According to DFT (LDA), 1T-SnSSe has a volume of 23 Å³ per atom. According to DFT-PBE, InGa$_2$N$_3$ (space group R3, rhombohedral) has a calculated band gap of 0.9 eV.